First-principles data

r²SCAN predicts that Sc2MgAu2Zn2Al (P-4m2, No. 115) has a real dielectric function ε1(633 nm) of -5.0 and an imaginary part of the dielectric constant at a wavelength of 633 nm of 14.
r²SCAN predicts that the Ni-Rh-Pt compound Ni2RhPt (I-4m2, No. 119) has a real dielectric function ε1(633 nm) of -20 and an imaginary part of the dielectric constant at a wavelength of 633 nm of 31.
r2SCAN+rVV10 gives AuSe2Br (Cm, No. 8) a real dielectric function ε1(633 nm) of 6.5 and an imaginary part of the dielectric constant at a wavelength of 633 nm of 18.
r²SCAN predicts that the Y-Ir-Ga-Al compound YIrGaAl4 (P4/mmm, No. 123) has a real dielectric function ε1(633 nm) of 3.1 and an imaginary part of the dielectric constant at a wavelength of 633 nm of 17.
r²SCAN predicts that the Zr-V-Au compound Zr2VAu (P4/mmm, No. 123) has a real dielectric function ε1(633 nm) of 2.2 and an imaginary part of the dielectric constant at a wavelength of 633 nm of 23.
r2SCAN+rVV10 gives the Ba-Au-Bi compound Ba2AuBi5 (I4mm, No. 107) a real dielectric function ε1(633 nm) of -10 and an imaginary part of the dielectric constant at a wavelength of 633 nm of 14.
r²SCAN predicts that the Sr-Pd-Sn compound SrPd2Sn2 (I4/mmm, No. 139) has a real dielectric function ε1(633 nm) of -5.8 and an imaginary part of the dielectric constant at a wavelength of 633 nm of 7.5.
r²SCAN gives the Zr-V-Fe compound ZrVFe4 (F-43m, No. 216) a real dielectric function ε1(633 nm) of -2.9 and an imaginary part of the dielectric constant at a wavelength of 633 nm of 28.
r²SCAN predicts that the V-Ni-Ru compound V4NiRu5 (P4/mmm, No. 123) has a real dielectric function ε1(633 nm) of 7.8 and an imaginary part of the dielectric constant at a wavelength of 633 nm of 41.
r²SCAN gives SrPdAgAs2 (strontium palladium silver arsenide) (P4/nmm, No. 129) a real dielectric function ε1(633 nm) of -3.8 and an imaginary part of the dielectric constant at a wavelength of 633 nm of 6.9.
r²SCAN gives the Hf-Cu-Sn compound Hf3Cu4Sn4 (I-42m, No. 121) a real dielectric function ε1(633 nm) of 5.1 and an imaginary part of the dielectric constant at a wavelength of 633 nm of 23.
r²SCAN predicts that the Sc-Zr compound Sc2Zr (R32, No. 155) has a real dielectric function ε1(633 nm) of 0.07 and an imaginary part of the dielectric constant at a wavelength of 633 nm of 25.
r²SCAN gives Zr2MoSi2 (zirconium molybdenum silicide) (P4/mbm, No. 127) a real dielectric function ε1(633 nm) of 4.8 and an imaginary part of the dielectric constant at a wavelength of 633 nm of 22.
r²SCAN gives NiAsP (P21/c) a real dielectric function ε1(633 nm) of 13 and an imaginary part of the dielectric constant at a wavelength of 633 nm of 32.
r²SCAN predicts that Sr2Au4Sn3Ge (strontium gold tin germanide) (P-4m2, No. 115) has a real dielectric function ε1(633 nm) of -6.4 and an imaginary part of the dielectric constant at a wavelength of 633 nm of 14.
r2SCAN+rVV10 predicts that RuSe2 (ruthenium selenide) (C2/m, No. 12) has a real dielectric function ε1(633 nm) of 17 and an imaginary part of the dielectric constant at a wavelength of 633 nm of 16.
r2SCAN+rVV10 predicts that InSn5Se6 (indium tin selenide) (C2/m, No. 12) has a real dielectric function ε1(633 nm) of 16 and an imaginary part of the dielectric constant at a wavelength of 633 nm of 31.
r²SCAN predicts that RhPt3Sb4 (rhodium platinum antimonide) (P2/m, No. 10) has a real dielectric function ε1(633 nm) of -12 and an imaginary part of the dielectric constant at a wavelength of 633 nm of 17.
r²SCAN gives the Y-Rh-Al compound Y6RhAl2 (P-62m, No. 189) a real dielectric function ε1(633 nm) of 0.00 and an imaginary part of the dielectric constant at a wavelength of 633 nm of 13.
r2SCAN+rVV10 gives La4BiTe3 (I4/mmm) a real dielectric function ε1(633 nm) of 4.1 and an imaginary part of the dielectric constant at a wavelength of 633 nm of 5.1.
r²SCAN gives the Ba-Ag-Al compound Ba3Ag2Al4 (C2/m, No. 12) a real dielectric function ε1(633 nm) of 0.86 and an imaginary part of the dielectric constant at a wavelength of 633 nm of 15.
r²SCAN gives the Sr-Pd-Ag-Ga compound SrPdAgGa2 (I-4m2, No. 119) a real dielectric function ε1(633 nm) of -9.4 and an imaginary part of the dielectric constant at a wavelength of 633 nm of 12.
r²SCAN predicts that BaMgAg2In2 (P-3m1) has a real dielectric function ε1(633 nm) of -4.7 and an imaginary part of the dielectric constant at a wavelength of 633 nm of 15.
r²SCAN gives the Y-Ag-Zn-Ga compound YAgZnGa2 (I-4m2, No. 119) a real dielectric function ε1(633 nm) of -2.4 and an imaginary part of the dielectric constant at a wavelength of 633 nm of 15.